HSE06 run on cubic Y2O3, O_{i}, charge -1, spin 1/2, about C1 symmetry, nucleus: Y with 7 O at 2.26 to 2.38 Å, 2.26 Å from the atom with the most spin, mean of 2 alike (remark: this charge is never the stable one; the isotropic part lacks core polarization) finished: yttrium-89 principal hyperfine coupling closest to zero = 6.20 MHz, ⁸⁹Y principal hyperfine coupling constant (intermediate in magnitude) = 7.86 MHz, ⁸⁹Y HFC principal value (largest in magnitude) = 8.27 MHz